Simulation summary

| crystal | system | method | remark | minimum He ion energy to give the threshold recoil [eV] | minimum Ne ion energy to give the threshold recoil [eV] | minimum Ar ion energy to give the threshold recoil [eV] | minimum Kr ion energy to give the threshold recoil [eV] | minimum Xe ion energy to give the threshold recoil [eV] | minimum electron energy to give the threshold recoil [keV] |
|---|---|---|---|---|---|---|---|---|---|
| bare p(2×2) buckled-dimer (100) surface of germanium modified by adding 4.7 chlorine atoms per square nanometer | recoil ejection of Cl from the surface, T = 0 K, cell area A = 1.28 nm², outward recoil ⊥ surface, outermost Cl bound to 1 surface Ge | r2SCAN molecular dynamics | this method missed its lab check on differences between elements' cohesive energies; from the kinematics of one elastic head-on hit from behind, so not a sputtering threshold | 10.9 | 4.30 | 3.99 | 4.76 | 5.94 | 60.6 |